Calculated properties

| Crystal | Space group | System | Theory | Result | measured |
|---|---|---|---|---|---|
| AlLaO₃ | Imma, No. 74 | biaxially strained by +1.2% in the (001) plane | DFT-r2SCAN | unit-cell edge length a 5.420 angstrom; length of lattice vector b 7.656 angstrom; c 5.337 angstrom; theoretical density 6.415 g cm⁻³; mean distance to the closest neighbouring atom 2.026 angstrom; minimum first-shell coordination distance d_min of O 1.908 angstrom | unstrained AlLaO3 (pseudocubic perovskite, R-3c): density 6.51 g/cm³ (single crystal, 298 K) |
| Sn3Ge3N8 | Pm | +0.75% biaxial strain in the (001) plane | DFT-PBEsol | unit-cell edge length a 8.345 angstrom; length of lattice vector b 3.270 angstrom; c 8.439 angstrom; theoretical density 5.659 g cm⁻³; mean distance to the closest neighbouring atom 1.904 angstrom; minimum first-shell coordination distance d_min of Sn 1.993 angstrom | - |
| A15 PtNb₃ | - | pressurized to 6 GPa | DFT-PBEsol | unit-cell edge length a 5.083 angstrom; theoretical density 11.98 g cm⁻³; mean distance to the closest neighbouring atom 2.617 angstrom; minimum first-shell coordination distance d_min of Pt 2.842 angstrom; d_max from Pt to its first coordination shell 2.842 angstrom; dilatation ΔV/V -2.509 % | PtNb3 (A15, Pm-3n) at ambient pressure: a = 5.155 Å; PtNb3 (Pm-3n) at ambient pressure: density 11.5 g/cm³ |
| Hf₂PbBaO₆ | Pmm2, No. 25 | - | DFT-PBEsol | unit-cell edge length a 4.134 angstrom; length of lattice vector b 8.258 angstrom; c 4.148 angstrom; theoretical density 9.354 g cm⁻³; mean distance to the closest neighbouring atom 2.177 angstrom; minimum first-shell coordination distance d_min of Ba 2.857 angstrom | - |